When the reaction [C5H9O2]* + Ru(EtCp)2 → EtCp* + [C5H9O2]Ru(EtCp) (Ru(EtCp)2 = bis(ethylcyclopentadienyl)ruthenium) at a full inhibitor layer of pivalic acid (bound by tBuCOOH + OH* → C5H9O2* + H2O; 0.7 per nm²) on methyl-functionalized amorphous SiO2 (model of SiOCH) with 2.8 Si-CH3/nm² and 1.4 OH/nm² (1.45 nm² surface unit cell, gas-phase pressure of 10 Pa) is calculated with transition-state theory on HSE06-D3(BJ)//r²SCAN+rVV10 (remark: not checked against measurements; a higher saddle may lie on the way; from a constrained structure, not a true saddle; one patch of a glass that a learned potential made; the slab may have a lower form; with estimated vibrations), the log10 of the forward rate constant from the adsorbed state (s⁻¹) at 250 °C is -30.4.